{"compound": "In₅P₃As₂", "space_group": "No. 160", "method": "DFT (r2SCAN)", "unit-cell parameter a [angstrom]": 4.233, "length of lattice vector c [angstrom]": 51.86, "crystal density [g cm⁻³]": 5.057, "⟨d_NN⟩ [angstrom]": 2.575}
{"compound": "L12 TiIr3", "space_group": "Pm-3m", "system": "-2% biaxial strain in the (111) plane", "method": "DFT (r2SCAN)", "unit-cell parameter a [angstrom]": 3.812, "crystal density [g cm⁻³]": 18.73, "⟨d_NN⟩ [angstrom]": 2.669, "distance from iridium to the closest atom in its first coordination shell [angstrom]": 2.669, "first-shell Ir bond distance (max.) [angstrom]": 2.722, "strain along the (111) plane normal [%]": 0.933, "observed": "unstrained TiIr3 (AuCu3 type, Pm-3m): a = 3.858 Å"}
{"compound": "lithium zinc phosphide", "space_group": "No. 36", "method": "hybrid DFT (HSE06)", "unit-cell parameter a [angstrom]": 4.015, "b-axis length [angstrom]": 6.953, "length of lattice vector c [angstrom]": 6.537, "crystal density [g cm⁻³]": 3.759, "⟨d_NN⟩ [angstrom]": 2.475, "average distance d_avg from P to the 7 nearest atoms [angstrom]": 2.491}
{"compound": "greenockite (cadmium sulfide)", "system": "+2% [112̄0] uniaxial strain", "method": "DFT (r2SCAN)", "unit-cell parameter a [angstrom]": 4.158, "length of lattice vector c [angstrom]": 6.739, "crystal density [g cm⁻³]": 4.687, "⟨d_NN⟩ [angstrom]": 2.549, "distance from sulfur to the closest atom in its first coordination shell [angstrom]": 2.549, "first-shell S bond distance (max.) [angstrom]": 2.555, "observed": "unstrained CdS (wurtzite, P63mc): a = 4.135, c = 6.749 Å (from (10-10) surface unit mesh, LEED intensity analysis), density 4.83 g/cm³"}